Simulation summary

* epsilon-indium(II) selenide, [11-20] axis strained uniaxially by +0.5%: r²SCAN+rVV10 strain energy 0.137 meV/atom, uniaxial stress (tension positive) 0.299 GPa
* Y6InBiO2 (Fm-3m), +1% uniaxial strain along [110], other dimensions held: PET-OMAD-S (machine-learned potential) strain energy 0.971 meV/atom, uniaxial stress (tension positive) 1.400 GPa
* wolframite-type scandium orthotantalate (P2/c), +1.5% biaxial strain parallel to (010): DFT (PBEsol) strain energy 5.152 meV/atom, half-trace of the in-plane stress tensor (compression negative) 4.740 GPa
* lutetium dititanate (C2/m), [001] axis strained uniaxially by -3%: r²SCAN+SOC strain energy 5.091 meV/atom, uniaxial stress (tension positive) -3.739 GPa
* rhombohedral tungsten(IV) sulfide, uniaxial ε_[1-100] = +2.4%, ε_⊥ = 0: r²SCAN+D3(BJ) strain energy 7.763 meV/atom, uniaxial stress (tension positive) 5.744 GPa
* wurtzite zinc(II) sulfide (P6₃mc), +1% biaxial strain parallel to (10-10): PET-OMAD-S (machine-learned potential) strain energy 1.646 meV/atom, half-trace of the in-plane stress tensor (compression negative) 1.356 GPa
* rhombohedral KNbO3 (R3m), +1.5% uniaxial strain along [11-20]: DFT (r2SCAN) strain energy 0.793 meV/atom, uniaxial stress (tension positive) 1.727 GPa
* Al₂BAs₃ (Imm2), +1% biaxial strain parallel to (100): DFT (PBEsol) strain energy 2.453 meV/atom, half-trace of the in-plane stress tensor (compression negative) 2.025 GPa
* CaPtAs₂O₈ (C2/m), under biaxial strain of +2% in the (001) plane, other dimensions fixed: vdW-DF3-opt1 strain energy 4.916 meV/atom, half-trace of the in-plane stress tensor (compression negative) 3.392 GPa
* CdGaAlSSe₃ (P1), -1% biaxial strain parallel to (001): TM strain energy 0.744 meV/atom, half-trace of the in-plane stress tensor (compression negative) -0.448 GPa
* CdZn₂In₂O₆ (R3m), -1.5% biaxial strain parallel to (11-20): SevenNet-0 (machine-learned potential) strain energy 3.027 meV/atom, half-trace of the in-plane stress tensor (compression negative) -2.280 GPa
* BeZnTe2 (Pmn21), -1.2% uniaxial strain along [001]: vdW-DF2 strain energy 0.625 meV/atom, uniaxial stress (tension positive) -0.582 GPa
* Ni₃SnN (Pm-3m), under biaxial strain of +3% in the (111) plane, other dimensions fixed: MACE-MPA-0 (machine-learned potential) strain energy 21.21 meV/atom, half-trace of the in-plane stress tensor (compression negative) 8.887 GPa
* CaLaIn₄ (Imm2), [100] axis strained uniaxially by -2%: PET-MAD-S 1.6 (machine-learned potential) strain energy 2.762 meV/atom, uniaxial stress (tension positive) -1.637 GPa
* Mg6SeTe5 (R3), +3% biaxial strain in the (10-10) plane: BEEF-vdW strain energy 10.71 meV/atom, half-trace of the in-plane stress tensor (compression negative) 1.723 GPa
* Rh₁₀SnPb (C2/m), uniaxial ε_[100] = +2%, ε_⊥ = 0: PET-OMat-S (machine-learned potential) strain energy 5.380 meV/atom, uniaxial stress (tension positive) 5.537 GPa
* 1T-hafnium(IV) sulfide (P-3m1), +0.75% biaxial strain parallel to (0001): r²SCAN+rVV10 strain energy 1.294 meV/atom, half-trace of the in-plane stress tensor (compression negative) 1.321 GPa
* ordered YSc₀.₅In₀.₅N₂ (P4mm), -1% biaxial strain parallel to (001): DFT (PBEsol) strain energy 2.815 meV/atom, half-trace of the in-plane stress tensor (compression negative) -3.297 GPa
* RbIn2TlSe4 (P-6m2), -2% biaxial strain in the (10-10) plane: DFT (PBEsol) strain energy 5.047 meV/atom, half-trace of the in-plane stress tensor (compression negative) -1.518 GPa
* ZrSiC2 (P63mc), -2.25% biaxial strain in the (0001) plane: PET-OMat-S (machine-learned potential) strain energy 12.93 meV/atom, half-trace of the in-plane stress tensor (compression negative) -7.167 GPa
* rock-salt tin monotelluride (Fm-3m), [001] axis strained uniaxially by -2.25%: vdW-DF3-opt1 strain energy 7.761 meV/atom, uniaxial stress (tension positive) -3.470 GPa
* cuprite (dicopper oxide), uniaxial ε_[111] = +2.25%, ε_⊥ = 0: optB88-vdW strain energy 2.034 meV/atom, uniaxial stress (tension positive) 2.514 GPa
* ordered Ge₀.₄Sn₀.₆ (R3m), +3% biaxial strain parallel to (0001): hybrid DFT (HSE06) strain energy 18.63 meV/atom, half-trace of the in-plane stress tensor (compression negative) 3.106 GPa
* Na₃H₂At (I4/mmm), +1% biaxial strain parallel to (001): DFT (PBEsol) strain energy 0.617 meV/atom, half-trace of the in-plane stress tensor (compression negative) 0.520 GPa
* MgAg₂Al₂ (C2/m), under biaxial strain of +3.6% in the (001) plane, other dimensions fixed: EAM (force field) (remark: doubtful: it relaxed to a cell whose proportions differ from the given one's by over 8%) strain energy 25.20 meV/atom, half-trace of the in-plane stress tensor (compression negative) 5.464 GPa
* ordered Sn₀.₁₂₅Ge₀.₁₂₅Si₀.₇₅ (Pmm2), [010]–[001] shear strain: +3%: DFT (LDA) strain energy 4.087 meV/atom, shearing stress 2.051 GPa
* ordered Mg₀.₂₅Hg₀.₇₅Se₀.₂₅Te₀.₇₅ (R3m), +0.8% biaxial strain parallel to (0001): DFT (r2SCAN) strain energy 0.974 meV/atom, half-trace of the in-plane stress tensor (compression negative) 0.579 GPa
* BaGaAlSe4 (P4/nbm), +1.5% biaxial strain in the (001) plane, other dimensions held: DFT (r2SCAN) strain energy 2.578 meV/atom, half-trace of the in-plane stress tensor (compression negative) 0.907 GPa
* ordered Si₀.₅Ge₀.₂₅Sn₀.₂₅ (Cm), [010] axis strained uniaxially by -1.5%: BEEF-vdW strain energy 1.923 meV/atom, uniaxial stress (tension positive) -1.536 GPa
* ordered Cd₀.₅Zn₀.₅Te (R3m), [1-100]–[0001] shear strain: +6.75%: MS1 strain energy 6.960 meV/atom, shearing stress 1.070 GPa
* LaH₂I (P-3m1), [11-20]–[0001] shear strain: +5.4%: DFT (LDA) strain energy 1.440 meV/atom, shearing stress 0.406 GPa
* SnPS₃ (R-3), [11-20] axis strained uniaxially by -3%: rVV10 strain energy 0.541 meV/atom, uniaxial stress (tension positive) -0.257 GPa